PBEsol on HSE06 geometries run on wurtzite ZnO (P63mc), Cu on Zn's site next to a vacancy of Zn, charge +1, spin 2, about C1 symmetry, nucleus: Cu with 4 O at 1.82 to 1.94 Å, part of the defect and with the most spin (remark: transition-metal guests' couplings missed their lab check; the ground state is unsure; sensitive to the k-mesh; much of the isotropic part may be the PAW potential's error; the orbital term is left out, and may be large) finished: ⁶³Cu isotropic hyperfine constant = -72.6 MHz
r2SCAN+rVV10 with HSE06 band edges run on hexagonal MoTe2, substitutional S impurity at the Te site, each chemical potential set to the energy per atom of the pure element (remark: not checked against measurements) finished: defect formation enthalpy with the Fermi energy at midgap = -0.86 eV, equilibrium charge state for a mid-gap Fermi level = 0.00 e
ωB97X-D3(BJ) run on gaseous InEt2(hmds)⁻, doublet, anion of: (bis(trimethylsilyl)amido)diethylindium (INCA-1) finished: E_ZPE = 9.731 eV
PBE0-D3(BJ)//ωB97X-D3(BJ) run on the gas-phase dissociative electron attachment e⁻ + MgH(tBu) → MgH⁻ + tBu (remark: not checked against measurements) finished: thermodynamic threshold energy at 0 K = 1.03 eV
r2SCAN+rVV10 on rev-vdW-DF2 geometries run on Mg/1H-TaS2 free-standing monolayer with one S2 double vacancy, both S atoms of a column removed (one Mg atom) (remark: this method missed its lab check; noisy, as this method makes the sheet falsely magnetic) finished: E_ads at the most favorable site, referenced to the isolated atom, positive for binding = 2.75 eV, penetration transition-state energy vs. free atom = -0.41 eV, relative energy of the deepest site (zero: adatom on pristine sheet) = -0.07 eV, saddle-point energy for permeation through the sheet, relative to an adatom on the pristine sheet = 2.26 eV
ωB97M-V/C-PCM//B3LYP-D4 run on Si-O bond breaking by the H3PO4/H3O⁺ pair in the water-solvated Si(CH3)(OH)2-OSiH3 cluster model of a low-dielectric-constant organosilicate, associative reaction path, 1 M etchant as a preformed complex, 3 added explicit waters (remark: this method missed its lab check; the change with temperature is unreliable) finished: base-10 logarithm of the per-bond Eyring rate in s⁻¹ at 80 °C and a pre-associated etchant concentration of 1 mol L⁻¹ = -1.2, base-10 logarithm of the per-bond Eyring rate in s⁻¹ at 160 °C and a pre-associated etchant concentration of 1 mol L⁻¹ = -0.6
r2SCAN+rVV10 run on dimer-reconstructed Si(100)-(2×1) surface with each dimer atom capped by one F, etch step (*Si)2(*SiF)SiF → the surface without it + SiF2(g) (SiF2 leaving, with its neighbour's F), cell area 1.18 nm² (remark: for the first to leave a perfect terrace; other bonds change too) finished: ZPE correction to the reaction energy with products fully separated = -0.13 eV
r2SCAN ΔSCF on r2SCAN+rVV10 geometries run on clean NiSi(010) (Pnma setting, b the shortest axis), N atom (in N2; bonded to N, and to Ni of the surface) of reacted N2O (split into N2 (on Ni) and O (on Si)), at a coverage of 0.89/nm² (remark: its lab check passed, but had no case like this; the thin slab distorts; the surface is metastable, as it has a lower form; other products may be lower) finished: N 1s core-electron binding energy (CEBE) from EF on a scale anchored to one measured line = 400.49 eV
binary-encounter-Bethe (BEB) theory on Hartree-Fock orbitals with an ωB97M-V threshold run on gaseous Zr(OMe)4(NH3), name: amminetetramethoxozirconium (remark: not checked against measurements; Hartree-Fock's electronic state may differ from DFT's) finished: σ_ion (total, electron impact, 70 eV) = 24.8 Å², σ_ion (total, electron impact, 100 eV) = 24.8 Å², σ_ion (total, electron impact, 200 eV) = 20.5 Å², σ_ion (total, electron impact, 500 eV) = 12.4 Å², σ_ion (total, electron impact, 1000 eV) = 7.61 Å²
r2SCAN+rVV10//rev-vdW-DF2 run on PF3 adsorbed on Ir(111) precovered with 5.6 CO per nm², 1.61 nm² cell (remark: the same calculation in rev-vdW-DF2 missed its lab check on clean surfaces; the clean surface's cell may differ in width) finished: shift in adsorption energy vs. the clean surface (positive if weaker) = 0.13 eV
rev-vdW-DF2//r2SCAN+rVV10 run on bare Mo(110), reaction CH3S* → CH3* + S* at a full inhibitor layer of methanethiol (bound by MeSH → CH3S* + ½ H2; 7.8 per nm²), 1.54 nm² cell (remark: r2SCAN+rVV10 missed its lab check on layers' densities and losses) finished: Ea = 0.63 eV
r²SCAN run on N3≡Ga• dangling bond near the SiO2/GaN(1-100) interface, 0.7 Å from interface 2 on the GaN side (remark: one site in one model; the same calculation in HSE06 failed its lab check on Si and SiC) finished: Et − Ev (+1/0), GaN = 2.24 eV
RPBE//r2SCAN+rVV10 run on bare Cu(111), reaction RuCp2 → C10H9Ru* + H* (by C-H scission; RuCp2 = bis(cyclopentadienyl)ruthenium), 0.88 nm² cell (remark: r2SCAN+rVV10 missed its lab check on barriers) finished: barrier height measured from the adsorbed state = 1.40 eV, saddle-point energy relative to the isolated reactants = 1.85 eV
r²SCAN run on a-InGaZnO (In:Ga:Zn = 1:3:2), In atom (bonded to 6 O; 3.13 Å from the defect) at interstitial H (charge +1; as a hydroxyl; nearest metals Ga at 2.4 Å, Zn at 2.6 Å, In at 2.6 Å, Ga at 2.7 Å and Zn at 2.9 Å) (remark: not checked against measurements; a learned potential made the glass; without the cell's charged background, about 0.2 eV higher per unit of positive charge; with the core hole its sign may differ) finished: initial-state In 1s core-level binding energy shift relative to the In average in the defect-free film = -0.09 eV, initial-state In 1s core-level shift (CLS) from the same atom's binding energy in the pristine structure = 0.13 eV
ωB97M-V/SMD//B3LYP-D4 with 12 explicit outer waters run on aqueous [MoO2(C6H7O7)(OH)], octahedral, singlet, ligand bound by 1 alcohol O and 2 carboxyl O, protonated at carboxyl O ×3; ligand, in any protonation state: citrate finished: summed IAO partial charge of the outer waters = 0.29 e
rev-vdW-DF2 run on bare (110)-oriented tungsten surface, ordered monolayer of the phosphonic acid C11H25O4P (R-PO(OH)2 → RPO3H* + ½ H2, R = 11-hydroxyundecyl), surface density 3.54 molecules per nm², 1 in each cell (remark: not checked against measurements) finished: energy change per molecule on reaction of the gas with the uncoated surface (negative if energy is released) = -3.62 eV, area-normalized reaction energy with respect to the uncoated substrate and the vapor (negative values favorable) = -12.8 eV/nm², work function of the unfunctionalized surface = 5.06 eV
r²SCAN run on co-substituted layered hexagonal Al0.75Sc0.25N (no buckling allowed) with Be at a cation fraction of 4.17% and O at an anion fraction of 4.17%, zero pressure, one Al34Sc12Be2N46O2 SQS (remark: the same calculation in HSE06 missed its lab check) finished: computed E_gap (counting any defect levels) = 2.28 eV
LAK on r2SCAN geometries run on amorphous phase of InGaZnO4 (3 K/ps quench), O atom (bonded to 2 In, 1 Ga and 1 Zn; 3.90 Å from the defect) at an O vacancy (charge +2; the missing O was bonded to 2 In and 2 Ga; nearest metals Ga at 2.0 Å, Ga at 2.3 Å, In at 2.5 Å, In at 2.5 Å and Ga at 3.0 Å) (remark: such values missed their lab check; a learned potential made the glass) finished: nuclear quadrupole coupling constant C_Q of ¹⁷O = -3.27 MHz
HSE06 on r2SCAN+rVV10 geometries run on GaN (wurtzite), Sc content 50% of cation sites, (0001) thin film, in-plane biaxial strain -1%, one Ga24Sc24N48 quasirandom supercell, homogeneous ferroelectric switching along the path through the planar h-BN-like configuration finished: computed E_gap (at the transition state) = 2.60 eV
r2SCAN-D4//ωB97X-D3(BJ) (ωB97X-V for some structures) run on product complex (PC) for the ligand exchange MoOF4(g) + AlH3(g) → MoH(O)F3(g) + AlH2F(g), spin-zero state (remark: not checked against measurements) finished: H_rel (298 K, separated reactants as zero) = -217.9 kJ/mol
PW6B95-D3(BJ)//ωB97X-D3(BJ) run on gas-phase protolysis WH2Cp2 + CH3OH → WH2(CH3O)Cp + CpH (remark: the same calculation in ωB97M-V missed its lab check on transition metals' reaction enthalpies) finished: enthalpy change of the reaction at 298 K = 133.5 kJ/mol
GGA-PBEsol run on a 5-atom Mg cluster on monolayer WSe2, unreacted with the surface (remark: the same calculation in r2SCAN+rVV10 missed its lab check) finished: energy of the heaped or upright form less the flat-lying form = 0.32 eV
a collision-limit estimate on ωB97M(2)//PBE0-D3(BJ) with Lindemann falloff run on the gas-phase reaction cyclo[C(CH2CH3)(SiI3)CHCHCHCH] → cyclo[C(CH2CH3)(SiI2)CHCHCHCH] + I (remark: not checked against measurements) finished: log10 of the upper limit to the rate constant in s⁻¹ at 300 °C in 100 Pa of N2 = -9.6
B2GP-PLYP-D3(BJ)//ωB97X-D3(BJ) run on the gas-phase ion-pair formation e⁻ + SiH2(OSiMe3) → SiH2⁻ + OSiMe3⁺ (rearranged) + e⁻ (remark: not checked against measurements) finished: thermodynamic threshold energy at 0 K = 9.52 eV
PBEsol on r2SCAN geometries run on MoC (P-6m2), substitutional Cu impurity at the Mo site, rich limits from the elemental reference phases or the onset of spontaneous vacancy formation, neglecting secondary compound phases (remark: not checked against measurements) finished: E_sol(Cu), Mo-rich, μ_Cu = E_bulk(Cu) = 4.16 eV, E_sol(Cu), C-rich, μ_Cu = E_bulk(Cu) = 3.71 eV
HSE06 + Boltzmann transport with a constant relaxation time run on LuTl3 (Pm-3m), structure optimized with r2SCAN (remark: the same calculation in r2SCAN missed its lab check on Hall coefficients for a constant mean free path) finished: ordinary RH at 295 K (low-field limit, negative if electron-like) = -2.35 ×10⁻¹⁰ m³/C
HSE06 on r2SCAN+rVV10 geometries run on polar orthorhombic (Pca21) Hf0.5Zr0.5O2 with Y on 12.5% of the cation sites and compensating vacancies on 3.12% of the O sites, (111) film at +2% biaxial strain, one quasi-random Hf14Zr14Y4O62 cell (remark: not checked against measurements; the polar phase is strongly distorted) finished: computed E_gap (counting any defect levels) = 5.27 eV
r2SCAN + T-matrix and Boltzmann transport run on 4H-SiC (P63mc), Cr on Si's site, 4H polytype, hexagonal (h) Si site, neutral, 2 unpaired electrons, 1e20 defects/cm³ (remark: this method missed its lab check; leaves out scattering by the defect's spin or reorientation) finished: in-plane (⊥ c) lattice thermal conductivity at room temperature = 258 W/m-K, κL ∥ c at room temperature = 227 W/m-K
r2SCAN with half a core hole run on a-InGaZnO (In:Ga:Zn = 3:1:2), O atom (neighbours Ga at 1.90 Å (which has 4 O), Zn at 1.96 Å (3 O), Zn at 2.08 Å (4 O), In at 2.26 Å (5 O); 2.98 Å from the defect) at an O vacancy (charge +2; the missing O was bonded to 1 In and 2 Zn; nearest metals Zn at 2.2 Å, In at 2.6 Å, Zn at 2.9 Å, Zn at 3.2 Å and In at 3.2 Å), spectral broadening 1 eV, measured ZnO peak used as the energy calibration standard (remark: not checked against measurements; a learned potential made the glass) finished: absolute height of the 1st of 2 peaks in the oxygen K-edge absorption spectrum = 1.15 Mb, O K-edge absorption cross section at the 2nd of 2 peaks = 1.21 Mb
r2SCAN+rVV10 run on Nb on W's site beside a vacancy of S in free-standing monolayer 2H-WS2 (remark: such values missed their lab check) finished: charge-state transition level (0/+1) referenced to the VBM = -0.27 eV, charge-state transition level (0/+1) under the CBM = 2.24 eV, (+1/0) transition level referenced to vacuum = -6.22 eV, charge-state transition level (−1/0) referenced to the VBM = 0.56 eV, charge-state transition level (−1/0) under the CBM = 1.41 eV, (0/-1) transition level referenced to vacuum = -5.39 eV
r2SCAN ΔSCF on r2SCAN+rVV10 geometries run on hydroxylated monoclinic HfO2(-111), with 2.3 terminal OH and 2.3 bridging OH per nm², C atom (in C7H9Ru; bonded to H, 2 C and Ru; one of 4 alike) of the adsorbed product of the step O-H* + Ru(EtCp)2 → O-Ru(EtCp)* + EtCpH, coverage 0.76 per nm² (remark: not checked against measurements; the product may have lower forms) finished: core-level C 1s binding-energy shift (relative to C bonded to H, 2 C and Ru in gaseous Ru(EtCp)2, 1.43, 1.43 and 2.18 Å from its heavy neighbours) = 0.01 eV, initial-state part of the C 1s shift (relative to C bonded to H, 2 C and Ru in gaseous Ru(EtCp)2, 1.43, 1.43 and 2.18 Å from its heavy neighbours) = 0.93 eV, final-state (screening) part of the C 1s shift (relative to C bonded to H, 2 C and Ru in gaseous Ru(EtCp)2, 1.43, 1.43 and 2.18 Å from its heavy neighbours) = -0.92 eV
ωB97M-V//ωB97X-D3(BJ) run on the gas-phase dissociative ionization e⁻ + BMe(NH2) → BMe⁺ + NH2 + 2 e⁻ (remark: not checked against measurements) finished: thermodynamic threshold energy at 0 K = 13.28 eV